DFT results

We ran DFT-r2SCAN on rhombohedral Zr<sub>3</sub>Ge<sub>2</sub>N<sub>2</sub> (R-3m) and found that its bulk elastic modulus is 159 GPa.

We ran DFT-r2SCAN on rhombohedral Ta<sub>15</sub>C<sub>13</sub> (R-3m) and found that its formation enthalpy is -0.70 eV atom⁻¹.

We ran r2SCAN+D4 on Hf3Bi2N2 (R-3m) and found that its barrier height for layer gliding is 2.02 meV/Å^2 and its sliding barrier ΔE<sub>slide</sub> (larger value if there are two inequivalent gaps) is 2.02 meV/Å^2.

When the (10-6) surface of monoclinic Cd<sub>6</sub>ZnSb<sub>2</sub>Te<sub>4</sub> (C2) is calculated with the study of adsorption in HSE06 (starting from r2SCAN+rVV10's structures), the adsorption energy E<sub>ads</sub> of O at the HSE06 level is 1.08 eV, the adsorption energy E<sub>ads</sub> of S at the HSE06 level is -0.40 eV and the E<sub>ads</sub>(O) − E<sub>ads</sub>(S) (HSE06) is 1.47 eV.

We ran DFT-r2SCAN on the (110) surface of monoclinic Ti<sub>8</sub>O<sub>15</sub> (C2/m) and found that its vacuum work function is 4.21 eV.

When tetragonal Ba<sub>2</sub>SrO(O<sub>2</sub>)<sub>2</sub> (I4/mmm) is calculated with DFT-r2SCAN, the net magnetization is 0.00 μ_B/atom.

We ran r2SCAN+rVV10 on hexagonal Rb<sub>2</sub>Sc<sub>6</sub>Te<sub>9</sub> (P-62m) and found that its calculated density is 4.82 g/cm³, its formation energy ΔE<sub>cp</sub> relative to the most competing phases is 19 meV/atom, its cohesive energy per atom is 4.35 eV atom⁻¹ and its DOS at E<sub>F</sub> is 0.41 per eV per atom.

We ran DFT-r2SCAN on orthorhombic Ba<sub>4</sub>SrAs<sub>4</sub> (Cmce) and found that its modulus of rigidity is 20 GPa and its Young's modulus E is 51 GPa.

When orthorhombic ordered Mg<sub>0.5</sub>Zn<sub>0.5</sub>CN<sub>2</sub> (I2<sub>1</sub>2<sub>1</sub>2<sub>1</sub>) is calculated with DFT-HSE06, the calculated lowest direct bandgap is 5.33 eV.

We ran a learned potential, harmonic, on a structure that the potential relaxed and DFT didn't on monoclinic Ti<sub>9</sub>Ta<sub>3</sub>Sn<sub>3</sub>C<sub>8</sub>As<sub>3</sub> (Pm) and found that its lowest Γ-point optical phonon frequency from a machine-learned potential (negative if imaginary) is 37 1/cm, its MLIP highest zone-center phonon frequency without the non-analytical correction is 704 1/cm, its lowest phonon frequency at cell-doubling wavevectors from a machine-learning potential (negative if imaginary) is 9 1/cm, its wavenumber of the largest imaginary mode from a machine-learned force field (written as negative, 0 if absent) is 0 1/cm, its maximum phonon frequency (machine-learning potential) is 708 1/cm and its ⟨ω<sub>ph</sub>⟩ (ML potential) is 332 1/cm.

We ran DFT-r2SCAN on orthorhombic ordered LiY<sub>7</sub>Sn<sub>0.5</sub>Si<sub>7.5</sub> (Pmm2) and found that its bulk elastic modulus is 81 GPa.

When the (111) surface of tetragonal Ti<sub>2</sub>Ir<sub>2</sub>SnTe (I-42d) is calculated with DFT-r2SCAN (remark: may be polar), the surface energy σ is 1.76 J m⁻².